A dilute Y solute in Hf6N5 [C2/m, #12] was studied in r2SCAN, where its enthalpy of solution of Y equals -0.27 eV, its ΔH_sol(Y) at saturation equals 0.35 eV and its relaxation volume of the Y solute equals 5.0 Å³.
A dilute Y solute in ScHf6N8 [Fm-3m, #225] was studied in r2SCAN, where its enthalpy of solution of Y equals -1.84 eV, its ΔH_sol(Y) at saturation equals 1.33 eV and its relaxation volume of the Y solute equals 6.0 Å³.